DFT results

Na₂LiF₃ in Immm, orthorhombic / PW91 (remark: doubtful: it includes the strain energy of another functional's geometry) / alloy formation enthalpy from the Fm3̄m parent compounds LiF and NaF 42.76 meV atom⁻¹